Computed values

Within GGA-PBE, a calcium-for-barium substitution (Ca_Ba) in tetragonal As2 Ba1 Cu1 Ru1 in I-4m2, tetragonal (1 out of 5) is found to have a unit-cell edge length a of 4.128 Å, a lattice parameter c of 12.47 Å, a ⟨d⟩ from the doped site to its 8 NNs of 3.408 Å and a volumetric strain based on volume per atom of -2.309 %.

A magnesium-for-gold substitution (Mg_Au) (next to 8 Cu and 4 Pd) in tetragonal Au2 Cu5 Pd1 in P4/mmm, tetragonal (1 out of 8) was studied in GGA-PBE, where its unit-cell edge length a equals 3.882 Å, its lattice parameter c equals 7.391 Å, its ⟨d⟩ from the doped site to its 12 NNs equals 2.708 Å and its volumetric strain based on volume per atom equals -0.176 %.

Within r²SCAN, O substituting for N in TiTaCN in R3m (14.3% O) is found to have a unit-cell edge length a of 3.088 Å, a lattice parameter c of 15.24 Å, a ⟨d⟩ from the doped site to its 6 NNs of 2.295 Å and a volumetric strain based on volume per atom of 0.401 %.

Within GGA-PBEsol, hexagonal Cs1 Hg1 Sb1 in P63/mmc, hexagonal is found to have a unit-cell edge length a of 4.848 Å and a lattice parameter c of 11.57 Å.

monoclinic Al3 Ga1 N4 in Pm, monoclinic was studied in GGA-PBEsol, where its unit-cell edge length a equals 5.043 Å, its length of lattice vector b equals 3.130 Å, its lattice parameter c equals 5.417 Å, its volumetric mass density equals 4.014 g/cm³, its nearest-neighbor distance averaged over all atoms equals 1.897 Å and its mean Al–neighbor distance (4 nearest neighbors) equals 1.897 Å.

Within GGA-PBE, C substituting for N in BN in I-4m2 (under -2% of biaxial strain in the (001) plane, 1 in 16) is found to have a unit-cell edge length a of 2.511 Å, a lattice parameter c of 3.678 Å, a ⟨d⟩ from the doped site to its 4 NNs of 1.568 Å and a volumetric strain based on volume per atom of 0.612 %.

Within GGA-PBE, rhombohedral C1 Hf1 N1 Nb1 in R3m, rhombohedral is found to have a unit-cell edge length a of 3.194 Å and a lattice parameter c of 15.74 Å.

monoclinic Si2 Ti1 Zr1 in P21/m, monoclinic was studied in GGA-PBEsol, where its unit-cell edge length a equals 5.140 Å, its length of lattice vector b equals 3.696 Å and its lattice parameter c equals 6.737 Å.